crystal; space group; system; functional; computed energy gap [eV]
AlAsIn2P2; P3m1; +1% (0001) biaxial strain; HSE06; 1.71